Computed values

We ran PBEsol on Ge1 O4 Ti1 (I-4m2) (under biaxial strain of -3.6% in the (110) plane) (remark: without LO-TO splitting) and found that its maximum zone-center phonon frequency (no LO-TO splitting) is 767 cm-1.

When Ag2CuSi (P4/mmm) is calculated with MACE-MPA-0 (machine-learned potential) (remark: without LO-TO splitting), the maximum zone-center phonon frequency (no LO-TO splitting) is 183 cm-1.